Computed values

When the (010) surface of PdNi3 (C2/m) (7.7 Å film) is calculated with LDA, the density of electronic states g(E) within roughly 0.2 eV on either side of the Fermi level is 1.828 states/eV per atom, the spin polarisation near the Fermi level is -81.30 % and the largest local spin magnetic moment μ_spin is 0.839 Bohr magnetons.
When W₃GaAl₃Ge₂(0 0 1) (C2, #5) (13.3 Å film) is calculated with r2SCAN+SOC, the density of electronic states g(E) within roughly 0.2 eV on either side of the Fermi level is 0.403 states/eV per atom.
When WRu₂Al(1 1 0) (Fm3̄m, #225) (6.4 Å film) is calculated with vdW-DF-cx, the density of electronic states g(E) within roughly 0.2 eV on either side of the Fermi level is 0.600 states/eV per atom.
When TiMo₂(101̄0) (P3̄m1, #164) (7.6 Å film) is calculated with r²SCAN, the density of electronic states g(E) within roughly 0.2 eV on either side of the Fermi level is 0.900 states/eV per atom.